formula, case, functional, remark, result
alpha-quartz SiO2, "Gd replacing Si, each chemical potential set to the energy per atom of the pure element", HSE, the guest's 4f shell is frozen; not checked against measurements, midgap formation energy 1.43 eV; q minimizing the formation energy E_f(q) at EF = Eg/2 above the VBM -1 e; formation energy E_f of the defect with charge +3 for a Fermi level at the top of the valence band 1.06 eV; formation energy E_f of the defect with charge +1 for a Fermi level at the top of the valence band 1.88 eV; formation energy E_f of the defect with charge -1 for a Fermi level at the top of the valence band 5.34 eV
P incorporated on the Si sublattice where Si-terminated CoSi2(111) meets Ru(0001) in a coincidence lattice, "areal solute density 1/0.86 nm⁻², commensurate 7:13 surface cells, θ = 5.2°, ε(Ru) = 2%, 2%", r²SCAN, "not checked against measurements; an idealized interface, with no sites tried inside the Ru", "E_seg,min (from a substitutional site in bulk CoSi2, negative if bound) -0.41 eV"